DFT results

formula; symmetry; functional; result
Fe2RuCa3O9; P-3m1; r2SCAN; "density 4.777 g/cc; nearest-neighbor distance averaged over all atoms 2.053 Å; a-axis length 5.383 Å; unit cell dimension c 6.608 Å; average bond length from Ca to its 12 closest atoms 2.693 Å"
Sc5RbTe7Se; Cm; r2SCAN; "density 4.845 g/cc; nearest-neighbor distance averaged over all atoms 2.904 Å; a-axis length 21.19 Å; unit cell dimension b 4.159 Å; unit cell dimension c 10.41 Å; angle between the a and c axes of the conventional cell 106.7 deg"